Computed values

HSE06 predicts that Hf2ZrRuN4 (P-6m2) has a ΔH_f of -0.95 eV atom⁻¹.

PBEsol gives ordered KSi0.5Ge0.5H3 (Pm) a hole conductivity effective mass (directional harmonic mean) of 1.623 m_0, a shear modulus (VRH average) of 8.72 GPa, a polycrystalline Young's modulus (Hill) of 21.52 GPa, a Poisson's ratio ν_H in the Hill approximation of 0.234 and a longitudinal acoustic velocity (polycrystalline average) of 3.576 km s⁻¹.

HISS gives MoAu6Al (P4/mmm) (remark: not the ground state) a net magnetic moment μ of 0.48 Bohr magnetons per atom.

MACE-MPA-0 (machine-learned potential) predicts that ZrCoCuZn (F-43m) has a bulk modulus K of 134 GPa.

LDA predicts that Mn2SnS4 (Cmmm) (+1.5% shear strain between [010] and [100]) has a net magnetic moment μ of 0.00 Bohr magnetons per atom.

DD-r2SCANH gives BaSrMgMoO6 (F-43m) a calculated energy gap of 4.21 eV.

HSE06 predicts that Ir2InGe (P4/mmm) (remark: without LO-TO splitting) has a highest optical phonon frequency at Γ of 249 cm⁻¹.

r2SCAN predicts that LuScAs2O8 (I-4m2) (applied [001]–[100] shear of +4.5%) (remark: without LO-TO splitting) has a highest optical phonon frequency at Γ of 923 cm⁻¹.